Q: What does r2SCAN meta-GGA give for La3Pd7Si4 [C2/m]?
A: The theoretical energy band gap is 0.00 eV.

Task: estimate the r2SCAN meta-GGA result for Hf2CoIrAs2 [Pm].
Answer: theoretical energy band gap 0.69 eV